Simulation summary

Ni_Rh at the 1/2⟨110⟩ edge dislocation in Rh (space group Fm-3m) (b = 1/2⟨110⟩, line direction ⟨112⟩, slip plane (111), defect spacing of 9.3 Å along the line) was studied in DFT-PBEsol, where its distance from Ni to its nearest atom (in the bulk) equals 2.66 Å and its Löwdin charge of Ni (in the bulk) equals 0.41 e.
Within r2SCAN+rVV10 with HSE06 band edges, the point defect Si_Te in 2H-MoTe2 (space group P63/mmc) is found to have a highest stable charge of 0.00 e.
Within ωB97X-D3(BJ), gaseous RuI2⁻ (quartet, anion of: ruthenium diiodide) is found to have a Hirshfeld charge on the Ru atom of -0.07 e, a Hirshfeld charge on each I atom of -0.46 e, a Hirshfeld spin population on the Ru atom of 2.73 and a Hirshfeld spin population on each I atom of 0.13.
The (P_Si + Ge_Si) complex in α-quartz O2Si (charge 0, spin 1/2, about C1 symmetry, nucleus: Ge with 4 O at 1.78 to 2.12 Å, part of the defect and with the most spin) was studied in DD-PBE0 on HSE06 geometries (remark: this charge is never the stable one), where its quadrupole coupling eQVzz/h of ⁷³Ge equals 43.5 MHz and its net spin on the atom (in its Voronoi cell) equals 0.511 electrons.
Within DFT-r2SCAN, the Σ85 (13 1 0)[001] symmetric tilt grain boundary in bcc Mo (remark: not checked against measurements; may depend on the cell's size) is found to have a work of separation of 5.76 J/m².
the gas-phase dissociative ionization e⁻ + InH(OEt) → InH + OEt⁺ (rearranged) + 2 e⁻ was studied in CCSD(T)//ωB97X-D3(BJ) (remark: not checked against measurements), where its thermochemical threshold energy at 0 K equals 8.15 eV.
Within ωB97M-V//ωB97X-D3(BJ), gaseous TiMe3 (name: trimethyltitanium) (remark: not checked against measurements; a ground state's spin is unsure) is found to have an adiabatic electron affinity of 0.52 eV and an anion vertical detachment energy of 0.82 eV.
a bilayer of H-MoSTe (Te-Mo-S from the bottom) on WSe2 in AbA BcB stacking (stacking listed bottom to top, anions in uppercase, layers strained to a common in-plane lattice constant) was studied in optB86b-vdW (remark: not checked against measurements), where its electrostatic potential step (vacuum above minus below) equals -1412.0 mV, its interlayer shear mode of rigid layers equals 14.3 cm-1 and its interlayer breathing mode of rigid layers equals 26.4 cm-1.
Within DFT-r2SCAN, H_i in a-In-Ga-Zn-O (In:Ga:Zn = 2:3:1) (174-atom cell, configuration 7, Fermi energy at the conduction band edge, ½H2 reference) (remark: a learned potential made the glass; the activation energy is too high, to judge by measurements) is found to have a lowest formation energy plus long-range migration barrier (charge +1) of 0.14 eV.
Within r2SCAN-D4/SMD//B3LYP-D4, the aqueous cleavage of the Ge-S bond of GeH2(OH)-SGeH3 (a cluster model of GeS2) by acid hydrolysis with H3O⁺ (3 further explicit waters, etchant at 1 mol/L, direct path with no adduct) (remark: this method missed its lab check; probably too high, as the hydronium must stay beside the bond) is found to have a Gibbs energy barrier at 25 °C (largest rise from the reactants or any minimum reached first) of 90.2 kJ/mol and a log10 of the Eyring rate per bond in s⁻¹ (25 °C, 1 mol/L of etchant) of -3.0.
Within LAK ΔSCF on r2SCAN geometries, a Ga atom (neighbours O at 1.80, 1.83, 1.86 and 1.89 Å; nearest metal Ga at 3.13 Å; 2.51 Å from the defect) at interstitial H (charge +1; as a hydroxyl; nearest metals Ga at 2.5 Å, In at 2.7 Å, In at 3.0 Å, In at 3.3 Å and Zn at 3.5 Å) in amorphous In-Ga-Zn oxide (In:Ga:Zn = 2:1:1) (remark: not checked against measurements; a learned potential made the glass; without the cell's charged background, about 0.2 eV higher per unit of positive charge) is found to have a core-level Ga 2p binding-energy shift (relative to its element's mean in the defect-free film) of 0.50 eV.
a 3-layer stack of MoSe2 in AbA CaC AbA stacking (sites lettered from the bottom, anions in capitals) was studied in optB86b-vdW (remark: not checked against measurements), where its valence band maximum relative to the vacuum above equals -5.265 eV and its conduction band minimum relative to the vacuum above equals -4.221 eV.
Zirconium on a platinum site at a coherent twin boundary (CTB) on (111) in Pt (space group Fm-3m) was studied in DFT-r2SCAN (remark: this method missed its lab check), where its change in the fault energy per 1% of sites (estimated for a dilute random solution) equals -6.5 mJ/m².
Within DFT (LDA), Ba-substituted m-phase Hf0.5Zr0.5O2 (P21/c) with a Ba cation fraction of 3.12% and a compensating O-vacancy fraction of 1.56% (Zr16Hf15BaO63 SQS supercell, one configuration, matched to the polar phase's (001) plane at -2% biaxial strain, own lowest-energy orientation) (remark: not checked against measurements) is found to have a shortest edge of the pseudocubic cell of 4.899 Å, a middle edge of the pseudocubic cell of 5.113 Å and a longest edge of the pseudocubic cell of 5.313 Å.
Within rev-vdW-DF2//r2SCAN+rVV10, the reaction [C6H5N]H* + Ru(EtCp)2 → [C6H5N]Ru(EtCp)* + EtCpH (Ru(EtCp)2 = bis(ethylcyclopentadienyl)ruthenium) at a full inhibitor layer of aniline (bound by aniline + OH* → C6H6N* + H2O; 3.9 per nm²) on amorphous Ta2O5 with 4.7×10¹⁴ OH/cm² (slab cell with a surface area of 1.27 nm²) (remark: not checked against measurements; one patch of a glass that a learned potential made; the separated products may be too high; the slab has a lower form) is found to have a reaction energy (from the separated reactants to the separated products) of 2.22 eV.
Within HSE06 at r2SCAN's lattice, the (H_i + Sc_Hf) complex in monoclinic HfO2 (charge 0, C1 symmetry, local vibrational mode: the 3rd highest of 3, a bend or wag of H across its bond to O) (remark: may lie within the host's longitudinal optical band) is found to have a harmonic wavenumber of 884 cm-1.